Computed values

α-yttrium sulfide fluoride (100) surface, 9.3 Å slab; DFT (PBEsol); surface formation energy: 0.86 J/m²
CuAs2Se (P3m1, trigonal), 2D form, 2-layer-thick film; DFT (LDA) (remark: doubtful); work function Φ: 4.55 eV
ScTe4 (scandium telluride) (P4/mcc, tetragonal), (100) slab, 12.6 Å slab; DFT (r2SCAN); CBM depth below vacuum: 4.67 eV
ZrCoSi (zirconium cobalt silicide) (P4/nmm, tetragonal), (100) slab, 9.3 Å slab; DFT (PBEsol); near-Fermi-level density of states (DOS, window half-width ≈ 0.2 eV): 0.707 states/eV per atom